Ge6S3Se2Te [C2/m, monoclinic] | LDA (remark: doubtful: it includes the strain energy of another functional's geometry) | E_f -0.2 eV atom⁻¹
Sr2CdBi2 [Cmc21] | r²SCAN | V/N 36 Å3/atom
Mn2VO4 [C2/m, monoclinic] | GGA-PBEsol (remark: not the ground state) | elastic-constant Debye temperature TD 397.0 K
MgHg2ZnS4 [P3m1, trigonal] | PET-OMAD-S (machine-learned potential) | elastic constant C44 15.03 GPa | νH 0.370 | speed of sound (longitudinal, polycrystalline) 3.875 km/s | polycrystalline transverse sound velocity 1.758 km/s | elastic-constant Debye temperature TD 207.4 K
ScGa2AlN4 [P3m1, trigonal], -1.5% biaxial strain in the (0001) plane | DD-RSH-CAM | theoretical smallest direct gap 4.191 eV
KCoO2 [P4/nmm, tetragonal], +2% biaxial strain in the (001) plane | GGA-PBEsol (remark: not the ground state; doubtful: two programs disagree under PBEsol; without LO-TO splitting) | highest-frequency Γ mode without LO–TO splitting 756 cm⁻¹
Y4CuZn [P4/mmm, tetragonal] | MACE-MPA-0 (machine-learned potential) (remark: without LO-TO splitting) | highest-frequency Γ mode without LO–TO splitting 135 cm⁻¹
In2AlN3 [P3m1, trigonal] | HSE | V/N 14 Å3/atom